Computed values

Crystal, Symmetry, Theory, Result
Sr2AgZn4Sn3, No. 115, DFT-r2SCAN, silver 4d occupation number per atom 9.9; centroid of the occupied Ag 4d PDOS (EF = 0) -4.96 eV; zinc 3d occupation number per atom 10; centroid of the occupied Zn 3d PDOS (EF = 0) -7.69 eV; tin 5s occupation number per atom 1.7; centroid of the occupied Sn 5s PDOS (EF = 0) -7.71 eV
LaNiZn2, No. 63, DFT-r2SCAN, lanthanum 5d occupation number per atom 2.8; centroid of the occupied La 5d PDOS (EF = 0) -2.40 eV; lanthanum 4f occupation number per atom 0.2; centroid of the occupied La 4f PDOS (EF = 0) -1.47 eV; nickel 3d occupation number per atom 9.0; centroid of the occupied Ni 3d PDOS (EF = 0) -1.89 eV
V2Pd9Ga, No. 123, DFT-r2SCAN, (ρλ)_max (worst transport axis) 47.2 ×10⁻¹⁶ Ω m²
CaZn2, P6/mmm, DFT-r2SCAN, "plasma frequency 6.44 eV; root-mean-square Fermi velocity 7.26 ×10⁵ m/s; ρ·λ 9.35 ×10⁻¹⁶ Ω m²; minimum plasma energy ħω_p 6.29 eV; ωp,max 6.52 eV; ρλ product along the best axis 8.82 ×10⁻¹⁶ Ω m²"
YBi3Cr4O12, Pm, DFT-HSE06, calculated bandgap energy 3.7 eV
Sr3Zn, P4/mmm, DFT-r2SCAN, nearest-neighbour Sr–Zn distance 3.39 Å; shortest Sr–Sr bond length 3.72 Å
Ag2Bi2NpS6, C2/m, r2SCAN+rVV10, effective electron mass in the b direction 5.6 mₑ; me* at 9° from [10−1] 6.0 mₑ; me* at 14° from [101] 10 mₑ
Sr2Cu3AuGa4, No. 115, DFT-r2SCAN, bare Drude plasma energy 5.44 eV; minimum unscreened plasma energy over polarizations 3.90 eV; lowest-energy plasmon 12.24 eV; LSPR quality factor −ε′/ε″ (λ = 633 nm) 1.2; solar energy absorption of an opaque layer 27 %; daylight transmittance of a 10 nm film 33 %